Calculated properties

| Crystal | Symmetry | Theory | Result |
|---|---|---|---|
| Sc4PS3 | Cmmm | r2SCAN | absorption cross section per unit volume of a small sphere in water from 400 to 700 nm 29 μm²/μm³; absorption cross section per unit volume of a small sphere in water from 700 to 1350 nm 14 μm²/μm³ |
| rhombohedral Li2SrMgCl6 | R3, No. 146 | r2SCAN shifted to the HSE06 gap | photon energy at which the direct absorption coefficient reaches 1 μm⁻¹ 6.95 eV; theoretical optical absorption onset relative to Eg 0.06 eV; photon energy at which the direct absorption coefficient reaches 10 μm⁻¹ 7.55 eV; coefficient of direct absorption for 589 nm light 0.00 per μm; ideal solar cell efficiency η (thickness L = 0.5 μm, direct absorption) 0.0 % |
| tetragonal Y2Ni2Ga7Ge | I4mm, No. 107 | r2SCAN | average interband dielectric loss factor ε″ over the 800–2500 nm band 41 |
| rhombohedral Pd3AuP8 | R-3, No. 148 | r2SCAN | plasma energy ħω_p 2.75 eV; square root of the mean-square Fermi velocity 3.24 ×10⁵ m/s; resistivity–mean free path product (ρλ) 23.3 ×10⁻¹⁶ Ω m²; minimum plasma energy ħω_p 2.65 eV; ωp,max 2.95 eV; best-axis ρλ 20.3 ×10⁻¹⁶ Ω m² |